DFT results

Formula; Symmetry; System; Method; Remark; Result
(010)-oriented orthorhombic GaTeCl surface; #58; -; r²SCAN+rVV10; -; γ_surf 0.1 J/m^2
(011̄2)-oriented skutterudite Sn₃Ir₂S₃ surface; -; -; DFT-r2SCAN; may be polar; γ_surf 1.2 J/m^2
chalcopyrite CuGaTe2; I-42d; (111) surface; r²SCAN+rVV10; may be polar; γ_surf 0.6 J/m^2
monoclinic SiTeS; #14; -; r²SCAN, of the electrons alone, at long wavelengths; -; "refractive index anisotropy (Δn) 0.388; n 2.390"